DFT results

[r2SCAN meta-GGA] double perovskite InO6Sr2Ta: shortest distance from In to another atom = 2.157 Å
[r²SCAN+D3(BJ)] monoclinic InS (space group C2/m): shortest distance from In to another atom = 2.546 Å